Ca8Mg2In (Imm2); DFT (r2SCAN); lightness in the CIE L*a*b* color space 83; redness (a*) 0.00; color parameter b* 1; chroma C* 1
BiPd₂Pt (P4/mmm); DFT (r2SCAN); lightness in the CIE L*a*b* color space 85; redness (a*) -2; color parameter b* 2; chroma C* 3
Ag₂AsSSe₂ (Cmc2₁); r2SCAN+rVV10; lightness in the CIE L*a*b* color space 56; redness (a*) 0.00; color parameter b* -14; chroma C* 14
Bi₄Pd₂Rh (C2/m); DFT (r2SCAN); lightness in the CIE L*a*b* color space 84; redness (a*) 2; color parameter b* 4; chroma C* 5
Au₄In₇Mg₃ (C2/m); DFT (r2SCAN); lightness in the CIE L*a*b* color space 92; redness (a*) 0.00; color parameter b* 0.00; chroma C* 0.00
Al₅Ni₃Zr₂ (Cmc2₁); DFT (r2SCAN); lightness in the CIE L*a*b* color space 77; redness (a*) 1; color parameter b* 5; chroma C* 5
CmPt₂ (Fd-3m); DFT (r2SCAN); lightness in the CIE L*a*b* color space 79; redness (a*) 5; color parameter b* -3; chroma C* 6
Ca2Cu3AgSn4 (P-4m2); DFT (r2SCAN); lightness in the CIE L*a*b* color space 73; redness (a*) 18; color parameter b* 1; chroma C* 18
LaS₄Sc₂Y (P2/m); DFT (r2SCAN); lightness in the CIE L*a*b* color space 80; redness (a*) 3; color parameter b* 43; chroma C* 43
PdRu₃Zr₄ (Pmmm); DFT (r2SCAN); lightness in the CIE L*a*b* color space 75; redness (a*) 3; color parameter b* 3; chroma C* 4
Sc3Zn9Ga2 (Immm); DFT (r2SCAN); lightness in the CIE L*a*b* color space 78; redness (a*) 0.00; color parameter b* 4; chroma C* 4
HfTi₅ (P-62m); DFT (r2SCAN); lightness in the CIE L*a*b* color space 82; redness (a*) 1; color parameter b* 2; chroma C* 2